Computed values

La3PbN (Pm-3m), at 1 GPa by PET-MAD-S 1.6 (machine-learned potential) → volume 26 Å³/atom
trigonal HfSSe (P3m1, no. 156), +1% biaxial strain in the (0001) plane by PBE+D3(BJ) → volume 23 Å³/atom
rhombohedral NbTiCN (R3m, no. 160) by DFT-r2SCAN → volume 10 Å³/atom
orthorhombic GeHf$_{2}$O$_{6}$ (C222, no. 21), +0.5% biaxial strain in the (100) plane by PET-OMat-S (machine-learned potential) → volume 22 Å³/atom
tetragonal SnZrSr$_{2}$O$_{6}$ (P4/m, no. 83), -1% biaxial strain in the (001) plane by rigid-ion Morse (force field) → volume 14 Å³/atom
trigonal Al$_{3}$PAs$_{2}$ (P3m1, no. 156), at 3 GPa by GFN1-xTB (tight binding) → volume 21 Å³/atom
monoclinic Mn$_{3}$GeO$_{4}$ (Cm, no. 8) by rev-vdW-DF2 → volume 12 Å³/atom
hexagonal LaMg$_{2}$Te$_{3}$F (P$\bar{6}$m2, no. 187), +0.8% biaxial strain in the (0001) plane by DFT-PBE → volume 27 Å³/atom